| compound | symmetry | theory | remark | result |
|---|---|---|---|---|
| EuGdCuTe3 | Cmcm | PBE | - | max. atomic moment 6.87 μ_B; magnetic polarization J 0.00 T; magnetic energy difference ΔE = E<sub>other</sub> − E<sub>FM</sub> (lowest-energy other order) -12 meV per magnetic atom |
| RbMoS<sub>2</sub> | R-3m, no. 166 | r2SCAN | - | max. atomic moment 1.93 μ_B; magnetic polarization J 0.00 T |
| RbLiFe<sub>2</sub>O<sub>4</sub> | P6<sub>3</sub>22, no. 182 | r2SCAN | - | max. atomic moment 3.49 μ_B; magnetic polarization J 0.00 T; magnetic energy difference ΔE = E<sub>other</sub> − E<sub>FM</sub> (lowest-energy other order) -452 meV per magnetic atom |
| Co<sub>8</sub>Ni<sub>3</sub>Cu<sub>3</sub> | P-6m2, no. 187 | r2SCAN | the magnetic order is undecided | max. atomic moment 1.93 μ_B; magnetic polarization J 0.00 T; spin polarization ratio at the Fermi energy (absolute value) 0.0 %; magnetic energy difference ΔE = E<sub>other</sub> − E<sub>FM</sub> (lowest-energy other order) -1 meV per magnetic atom |
| HfTaFe3Be | P-3m1 | r2SCAN | - | max. atomic moment 2.16 μ_B; magnetic polarization J 0.00 T; spin polarization ratio at the Fermi energy (absolute value) 0.0 %; magnetic energy difference ΔE = E<sub>other</sub> − E<sub>FM</sub> (lowest-energy other order) -28 meV per magnetic atom |
| Cs<sub>4</sub>CoO<sub>2</sub>Te | I4<sub>1</sub>/amd, no. 141 | r2SCAN | - | max. atomic moment 2.20 μ_B; magnetic polarization J 0.00 T; magnetic energy difference ΔE = E<sub>other</sub> − E<sub>FM</sub> (lowest-energy other order) 0.0 meV per magnetic atom |
| CrTiO3 | P-1 | r²SCAN+U | - | max. atomic moment 2.46 μ_B; magnetic polarization J 0.00 T |
| K<sub>2</sub>Mn<sub>4</sub>GeSe<sub>3</sub> | Amm2, no. 38 | r²SCAN+rVV10 | - | max. atomic moment 3.97 μ_B; magnetic polarization J 0.00 T; magnetic energy difference ΔE = E<sub>other</sub> − E<sub>FM</sub> (lowest-energy other order) -426.6 meV per magnetic atom |
| Pa2VO6 | C2/c | r2SCAN | - | max. atomic moment 1.84 μ_B; magnetic polarization J 0.31 T; magnetic energy difference ΔE = E<sub>other</sub> − E<sub>FM</sub> (lowest-energy other order) 4 meV per magnetic atom |
| GdFe(NH<sub>2</sub>)<sub>6</sub> | P-1, no. 2 | r²SCAN+rVV10 | the magnetic order is undecided | max. atomic moment 6.91 μ_B; magnetic polarization J 0.08 T; magnetic energy difference ΔE = E<sub>other</sub> − E<sub>FM</sub> (lowest-energy other order) -0.2 meV per magnetic atom |
| VO(OH) | Pmn2<sub>1</sub>, no. 31 | r²SCAN+U+rVV10 | - | max. atomic moment 1.56 μ_B |
| AgCuF8 | C2/m | PBE | - | max. atomic moment 0.08 μ_B; magnetic polarization J 0.03 T; spin polarization ratio at the Fermi energy (absolute value) 64 %; magnetic energy difference ΔE = E<sub>other</sub> − E<sub>FM</sub> (lowest-energy other order) 10 meV per magnetic atom |
| Eu2BN2I | R-3m | r2SCAN | the magnetic order is undecided | max. atomic moment 6.70 μ_B; magnetic polarization J 1.22 T; magnetic energy difference ΔE = E<sub>other</sub> − E<sub>FM</sub> (lowest-energy other order) 1 meV per magnetic atom |
| Pb<sub>2</sub>MnSiO<sub>6</sub> | P2<sub>1</sub>/m, no. 11 | r²SCAN+U | the magnetic order is undecided | max. atomic moment 2.59 μ_B; magnetic polarization J 0.26 T; magnetic energy difference ΔE = E<sub>other</sub> − E<sub>FM</sub> (lowest-energy other order) 0.0 meV per magnetic atom |
| Na<sub>4</sub>FeO<sub>2</sub>F<sub>3</sub> | P-3m1, no. 164 | r²SCAN+U | - | max. atomic moment 4.04 μ_B; magnetic polarization J 0.52 T |
| Ba<sub>2</sub>MnTcO<sub>6</sub> | Fm-3m, no. 225 | r²SCAN+U | - | max. atomic moment 4.17 μ_B; magnetic polarization J 0.34 T; spin polarization ratio at the Fermi energy (absolute value) 98 %; magnetic energy difference ΔE = E<sub>other</sub> − E<sub>FM</sub> (lowest-energy other order) 53.1 meV per magnetic atom |